DFT results

Q: What does DFT (PBEsol) give for trigonal Ni$_3$Zn$_2$Sn [P$\bar{3}$m1, trigonal]?
A: The calculated bandgap is 0.00 eV.

Task: estimate the r2SCAN+D3(BJ) result for triclinic C$_{14}$H$_8$CuP$_6$O$_2$ [P$\bar{1}$, triclinic] (at 3 GPa).
Answer: calculated bandgap 0.00 eV